DFT results

GaSe, sheet / DFT (LDA) / electron affinity: 3.9 eV